Calculations on AmI<sub>3</sub> (americium triiodide) (space group P6<sub>3</sub>/m, no. 176) with v2-sregTM (remark: doubtful) yield a density of states within about 0.4 eV of the Fermi level of 1.460 states/eV per atom and a spin polarisation near the Fermi level of 95.24 %.

Calculations on AgRu<sub>4</sub>MoNbTi (space group P4mm, no. 99) (superlattice, 2/2 stacking) with PBEsol yield a density of states within about 0.4 eV of the Fermi level of 0.580 states/eV per atom.

Calculations on TiCo2AsP (space group P3m1) (1 + 1 superlattice) with SCAN (remark: doubtful: the average over energy may be far from the value at the Fermi level itself, and can even change the other way) yield a density of states within about 0.4 eV of the Fermi level of 0.733 states/eV per atom.

With HSE06, we obtain for CuAlPd<sub>2</sub> (space group Pmma, no. 51) (superlattice, 2/2 stacking) a density of states within about 0.4 eV of the Fermi level of 0.197 states/eV per atom.

With PBEsol, we obtain for TaMoC2 (space group P-6m2) (1 + 1 superlattice) a density of states within about 0.4 eV of the Fermi level of 0.510 states/eV per atom.

Calculations on Mo<sub>2</sub>NbZrSiGe (space group P2<sub>1</sub>, no. 4) (superlattice, 2/2 stacking) with r²SCAN+D3(BJ)-ATM yield a density of states within about 0.4 eV of the Fermi level of 0.565 states/eV per atom.

With r2SCAN, we obtain for Ti4Zn2ON (space group Amm2) (1 + 1 superlattice) a density of states within about 0.4 eV of the Fermi level of 0.569 states/eV per atom.

Calculations on Nb3Te (space group Pm-3n) with AM05 yield a density of states within about 0.4 eV of the Fermi level of 0.510 states/eV per atom.

With MS-PBEl, we obtain for ScLuSe<sub>2</sub> (space group P-3m1, no. 164) (superlattice, 4/4 stacking) (remark: doubtful: the k-mesh, or the interpolation on it, may be too coarse) a density of states within about 0.4 eV of the Fermi level of 0.410 states/eV per atom.

With r2SCAN, we obtain for Pd<sub>3</sub>Pt<sub>2</sub>Co<sub>2</sub>Fe (space group I4mm, no. 107) (superlattice, 1/1 stacking) a density of states within about 0.4 eV of the Fermi level of 0.729 states/eV per atom, a spin polarisation near the Fermi level of -47.24 % and a largest spin moment on one atom of 3.245 μB.

With HSE06, we obtain for AlB<sub>2</sub> (aluminum diboride) (space group P6/mmm, no. 191) a density of states within about 0.4 eV of the Fermi level of 0.108 states/eV per atom.

With r2SCAN, we obtain for Ta3Rh (space group Pm-3n) a density of states within about 0.4 eV of the Fermi level of 0.592 states/eV per atom.

Calculations on Hf3Zr3Ru4Ir2 (space group P4/mmm) (1 + 1 superlattice) with optB88-vdW yield a density of states within about 0.4 eV of the Fermi level of 0.619 states/eV per atom.

Calculations on AgRuW<sub>2</sub> (space group P4/mmm, no. 123) with v2-sregTM yield a density of states within about 0.4 eV of the Fermi level of 0.642 states/eV per atom.

With MS2, we obtain for rock-salt ZrN (space group Fm-3m) a density of states within about 0.4 eV of the Fermi level of 0.320 states/eV per atom.

Calculations on Ca6Mg2CN (space group P4/mmm) (1 + 1 superlattice) with HSE06 yield a density of states within about 0.4 eV of the Fermi level of 0.630 states/eV per atom, a shear modulus (Hill average) of 24.34 GPa, a Young's modulus (Hill average) of 60.92 GPa, a Poisson's ratio (Hill average) of 0.252, a longitudinal speed of sound in a polycrystal of 6.084 km/s and a transverse speed of sound in a polycrystal of 3.505 km/s.

Calculations on MnVNbZr (space group P4/mmm, no. 123) (superlattice, 1/1 stacking) with r2SCAN yield a density of states within about 0.4 eV of the Fermi level of 0.926 states/eV per atom.

Calculations on Rh<sub>3</sub>V (space group Pm-3m, no. 221) with HSE06 yield a density of states within about 0.4 eV of the Fermi level of 0.429 states/eV per atom.

With WC, we obtain for HgAsP (space group R3m, no. 160) a density of states within about 0.4 eV of the Fermi level of 0.095 states/eV per atom.

Calculations on Zr4S5Se2Te (space group P3m1) with HSE06+D3(BJ) yield a density of states within about 0.4 eV of the Fermi level of 0.183 states/eV per atom.

Calculations on body-centered cubic silver with r2SCAN yield a density of states within about 0.4 eV of the Fermi level of 0.266 states/eV per atom.

Calculations on ZrLaP<sub>2</sub> (space group R-3m, no. 166) with LDA yield a density of states within about 0.4 eV of the Fermi level of 0.400 states/eV per atom.

With LDA, we obtain for NiAs-type AlP (space group P63/mmc) a density of states within about 0.4 eV of the Fermi level of 0.200 states/eV per atom, a shear modulus (Hill average) of 51.16 GPa, a Young's modulus (Hill average) of 133.4 GPa, an elastic constant C11 of 182.3 GPa, an elastic constant C12 of 74.04 GPa and an elastic constant C13 of 77.68 GPa.

With TPSS, we obtain for CrTi<sub>2</sub> (space group I4/mmm, no. 139) a density of states within about 0.4 eV of the Fermi level of 1.635 states/eV per atom.